reaction Rh(acac)(cod)* → Rh(CH3C(O)CHC(CH2)O)(cod)* + H* on Rh(211) precovered with 7.9 O per nm², 1.78 nm² cell, acac: acetylacetonate, cod: 1,5-cyclooctadiene
functional: RPBE//rev-vdW-DF2
remark: the clean surface was searched harder than the layer; it binds differently on the clean surface
ΔΔE_TS (covered − clean, each vs. gas phase): 1.66 eV

reaction Ni(dmap)2* → Ni(dmap)* + dmap* on Ni/Si-terminated NiSi(111) precovered with 3.9 I per nm², 1.54 nm² cell, dmap: 1-dimethylamino-2-propoxide
functional: optB88-vdW//rev-vdW-DF2
remark: the same calculation in rev-vdW-DF2 missed its lab check on clean surfaces' barriers; the clean surface was searched harder than the layer
ΔΔE_TS (covered − clean, each vs. gas phase): 0.92 eV

the reaction Cu(dmap)2* → Cu(dmap)* + dmap* on Al-terminated θ-CuAl2(001) precovered with 1.1 dmap per nm², 1.83 nm² cell, dmap: 1-dimethylamino-2-propoxide
functional: RPBE//rev-vdW-DF2
remark: the surface itself rearranges; it binds differently on the clean surface; the clean surface's value is doubtful
ΔΔE_TS (covered − clean, each vs. gas phase): 1.03 eV

decomposition of adsorbed SiH3Cl to adsorbed SiH3 and adsorbed Cl on silicon-terminated TaSi2(10-12) with 11.8 preadsorbed silicon atoms per square nanometer, A = 1.53 nm²
functional: r2SCAN+rVV10//rev-vdW-DF2
remark: the same calculation in rev-vdW-DF2 missed its lab check on clean surfaces' barriers; it binds differently on the clean surface
ΔΔE_TS (covered − clean, each vs. gas phase): 0.76 eV

reaction Ru(CH2CHCHCH2)(PhEt)* → Ru(cyclo[C(CH2CH2)CHCHCHCHCH])(CH2CHCHCH2)* + H* on Ru(10-15) precovered with 11.8 H per nm², 1.69 nm² cell, PhEt: ethylbenzene
functional: r2SCAN+rVV10//rev-vdW-DF2
remark: the same calculation in rev-vdW-DF2 missed its lab check on clean surfaces' barriers; it binds differently on the clean surface
ΔΔE_TS (covered − clean, each vs. gas phase): 2.00 eV

HCOOH* decomposition to COOH* + H* over Ir(211) in the presence of coadsorbed ethylcyclopentadienyl (EtCp) at 1.6 nm⁻², A = 1.82 nm²
functional: rev-vdW-DF2
remark: this method missed its lab check on clean surfaces' barriers; the clean surface's cell may differ in width; the clean surface's value is doubtful
ΔΔE_TS (covered − clean, each vs. gas phase): 0.26 eV

SiH4* → SiH3* + H* on the Si-terminated MnP-type RhSi(011) surface (b < a < c setting) with 15.2 Si nm⁻² preadsorbed, A = 1.58 nm²
functional: optB88-vdW//rev-vdW-DF2
remark: the same calculation in rev-vdW-DF2 missed its lab check on clean surfaces' barriers; it binds differently on the clean surface
ΔΔE_TS (covered − clean, each vs. gas phase): 0.74 eV

*AlH(CH3)2 decomposition to *AlH(CH3) + *CH3 over the Al-terminated (110) facet of Al3Ti already covered by 6.4 I adatoms per nm², A = 1.4 nm²
functional: r2SCAN+rVV10//rev-vdW-DF2
remark: the same calculation in rev-vdW-DF2 missed its lab check on clean surfaces' barriers; the layer has a lower arrangement that the search missed; the surface itself rearranges; counts from the reactant's rearranged layer; it binds differently on the clean surface; the clean surface's value is doubtful
ΔΔE_TS (covered − clean, each vs. gas phase): 1.20 eV

*SiH3N(CH3)2 decomposition to *N(CH3)2 + *SiH3 over the Si-terminated (111) facet of CoSi2 already covered by 5.4 Co adatoms per nm², A = 1.12 nm²
functional: rev-vdW-DF2
remark: this method missed its lab check on clean surfaces' barriers; it binds differently on the clean surface; the clean surface's value is doubtful
ΔΔE_TS (covered − clean, each vs. gas phase): -1.28 eV

the reaction Si2H6* → SiH3SiH2* + H* on Si-terminated IrSi(011) (axes b < a < c) precovered with 4.4 PF3 per nm², 1.57 nm² cell
functional: r2SCAN+rVV10//rev-vdW-DF2
remark: the same calculation in rev-vdW-DF2 missed its lab check on clean surfaces' barriers; the saddle has no imaginary mode on a rigid slab; it binds differently on the clean surface
ΔΔE_TS (covered − clean, each vs. gas phase): 0.08 eV

MoO2F2(ads) → MoOF2(ads) + O(ads) on Mo(110) at a Zn precoverage of 14.3 nm⁻², A = 1.12 nm²
functional: r2SCAN+rVV10//rev-vdW-DF2
remark: the same calculation in rev-vdW-DF2 missed its lab check on clean surfaces' barriers; the barrier may be too high, as the path starts above the reactants' lowest state; the clean surface was searched harder than the layer
ΔΔE_TS (covered − clean, each vs. gas phase): 4.37 eV

reaction Ru(tmm)(CO)3* → Ru(CO)3* + tmm* on Al-terminated RuAl(100) precovered with 16.1 H per nm², 1.61 nm² cell, tmm: trimethylenemethane
functional: rev-vdW-DF2
remark: this method missed its lab check on clean surfaces' barriers; DFT didn't follow the whole path; the clean surface's value is doubtful; it binds differently on the clean surface
ΔΔE_TS (covered − clean, each vs. gas phase): -0.88 eV

the reaction Sc(Cp)* → Sc(cyclo[CCHCHCHCH])* + H* on Al/Sc-terminated Al3Sc(111) precovered with 6.9 Sc per nm², 1.16 nm² cell
functional: r2SCAN+rVV10//rev-vdW-DF2
remark: the same calculation in rev-vdW-DF2 missed its lab check on clean surfaces' barriers
ΔΔE_TS (covered − clean, each vs. gas phase): -1.57 eV

dissociation of adsorbed Si3H8 into adsorbed SiH3SiH2SiH2 and H on the Si-terminated C54-TiSi2(111) surface precovered with 3.7 N(CH3)2/nm², A = 1.36 nm²
functional: rev-vdW-DF2
remark: this method missed its lab check on clean surfaces' barriers; the surface itself rearranges; the layer rearranges into a higher form than its reference, and a lower one may exist; it binds differently on the clean surface
ΔΔE_TS (covered − clean, each vs. gas phase): 1.10 eV

reaction Ni(CH2CHCH2)(Cp)* → Ni(CH2CHCH2)* + (Cp)* on Si-terminated NiSi2(111) precovered with 5.2 H per nm², A = 1.15 nm²
functional: optB88-vdW//rev-vdW-DF2
remark: the same calculation in rev-vdW-DF2 missed its lab check on clean surfaces' barriers; DFT didn't follow the whole path; the clean surface's value is doubtful
ΔΔE_TS (covered − clean, each vs. gas phase): 0.28 eV

SiH3CH3* dissociation into SiH2CH3* and H* on Si-terminated Mo3Si(110) with 8.9 preadsorbed Cl atoms per nm², A = 1.35 nm²
functional: rev-vdW-DF2
remark: this method missed its lab check on clean surfaces' barriers; the layer rearranges into a higher form than its reference, and a lower one may exist; only an estimate, as no saddle converged; it binds differently on the clean surface
ΔΔE_TS (covered − clean, each vs. gas phase): 1.87 eV

the reaction Ti(N(CH3)2)2Cl2* → Ti(N(CH3)2)2Cl* + Cl* on Al-terminated γ-TiAl(110) precovered with 3.7 CH3CH(CH2)CH3 per nm², 1.37 nm² cell
functional: rev-vdW-DF2
remark: this method missed its lab check on clean surfaces' barriers; the surface itself rearranges; the layer rearranges into a higher form than its reference, and a lower one may exist; may include a further rebuilding of the surface; getting through the layer probably has a higher barrier; it binds differently on the clean surface
ΔΔE_TS (covered − clean, each vs. gas phase): 3.05 eV

Ni(iPr-amd)2* → Ni(CH3CH(CH2)NC(CH3)NCH(CH3)CH3)(iPr-amd)* + H* on Al/Ni-terminated NiAl(110) precovered with 2.4 CH3 per 100 Å², 1.64 nm² cell, iPr-amd: N,N'-diisopropylacetamidinate
functional: RPBE//rev-vdW-DF2
remark: the clean surface was searched harder than the layer; DFT didn't follow the whole path; it binds differently on the clean surface
ΔΔE_TS (covered − clean, each vs. gas phase): 0.07 eV

the reaction SiH2I2* → SiHI2* + H* on Si-terminated tetragonal MoSi2(112) precovered with 5.6 I per nm², 1.24 nm² cell
functional: r2SCAN+rVV10//rev-vdW-DF2
remark: the same calculation in rev-vdW-DF2 missed its lab check on clean surfaces' barriers; the barrier may be far too high, as the path may not begin at the reactant's lowest pose; the surface itself rearranges; the layer rearranges into a higher form than its reference, and a lower one may exist; the search may have missed a lower arrangement of the layer; the clean surface was searched harder than the layer
ΔΔE_TS (covered − clean, each vs. gas phase): 1.28 eV